We ran r2SCAN+rVV10 on rhombohedral NiSnBi (R-3m, no. 166) and found that its formation energy is -0.06 eV/atom. We ran r2SCAN+rVV10 on rhombohedral Hf$_2$Te$_3$ (R-3, no. 148) and found that its formation energy is -0.91 eV/atom. When Rh3Se8 (R-3) is calculated with DFT (r2SCAN), the formation energy is -0.46 eV/atom. We ran r2SCAN+rVV10 on cubic Ga$_3$AlSb$_4$ (P-43m, no. 215) and found that its formation energy is -0.21 eV/atom. We ran DFT (r2SCAN) on a random alloy of YV$_{0.75}$P$_{0.25}$O$_4$ (I4$_1$/amd, no. 141) and found that its formation energy is -3.29 eV/atom. We ran r2SCAN+rVV10 on orthorhombic Ba$_2$BiInS$_5$ (Cmc2$_1$, no. 36) and found that its formation energy is -1.52 eV/atom. We ran r2SCAN+U on a random alloy of V$_{0.875}$Ge$_{0.125}$O$_2$ (Pmma, no. 51) (remark: The cell didn't keep the structure that is given, since the atoms of one kind of site moved 0.10 Å together, so its values are those of a distorted form) and found that its formation energy is -2.39 eV/atom. We ran DFT (r2SCAN) on thortveitite-type dizinc pyrophosphate and found that its formation energy is -2.18 eV/atom. In the lab, Zn2P2O7 (C2/c) shows a formation enthalpy of -600 kcal/mol (single crystal, 298.15 K).